{"formula": "unsaturated Si bond on an Si atom bonded to one Ge, one O and one Si near the interface of HfO2/SiO2 on Si0.75Ge0.25(001) with the in-plane lattice constant of Si", "case": "0.6 Å into the Si0.75Ge0.25 from interface 1, the upper (001) face of Si0.75Ge0.25 against SiO2, total charge +1, reaction: Si-H → H in one of that atom's back bonds", "xc": "DFT-r2SCAN", "remark": "one path at one site in one model; the end is hardly a minimum; the same calculation in HSE06 missed its lab check", "energy of the final state relative to the neutral passivated site alone and a hole at the valence-band edge of Si0.75Ge0.25 [eV]": 2.19}
{"formula": "a Si dangling bond (backed by two Si and one O) near the interface of SiO2 on Si0.75Ge0.25(001) strained to Si", "case": "0.7 Å into the Si0.75Ge0.25 from interface 2, total charge +1, reaction: Si-H → H in one of that atom's back bonds", "xc": "HISS", "remark": "one path at one site in one model; the end is hardly a minimum; the same calculation in HSE06 missed its lab check", "energy of the final state relative to the neutral passivated site alone and a hole at the valence-band edge of Si0.75Ge0.25 [eV]": 1.91}